First-principles data

CoNiSi2 (#123), in the CoPdSi2 lattice by DFT (PBEsol) → average DOS within approximately ±0.2 eV of the Fermi level 0.636 states/eV per atom, avg. Fermi velocity v_F 3.825 10⁵ m/s, spin polarization near E_F -35.18 %, maximum atom-resolved spin moment 0.431 μB
LiY6Ag (#187) by DFT (PBE) → average DOS within approximately ±0.2 eV of the Fermi level 1.584 states/eV per atom
Ti4H5 (P-42m), +1.5% biaxial strain in the (001) plane by DFT (PBE) → average DOS within approximately ±0.2 eV of the Fermi level 0.586 states/eV per atom, E(ε) − E(0) 1.507 meV atom⁻¹, average in-plane stress (tensile positive) 2.004 GPa
NbWO5 (I4mm), at 4 GPa by DFT (PBE) → average DOS within approximately ±0.2 eV of the Fermi level 0.273 states/eV per atom